Computed values

Formula; System; Method; Remark; Size of the quadrupole coupling C_Q of ²H (mean over the 8 sites where its O is bonded to 1 Ga and 2 Zn) [MHz]
amorphous Ga-Zn oxide (Ga:Zn = 2:1); hydroxyl's H at interstitial H (charge +1); LAK on r2SCAN geometries; "such values missed their lab check, which had only other elements; a learned potential made the glass; some sites include a lasting rearrangement of the glass"; 0.247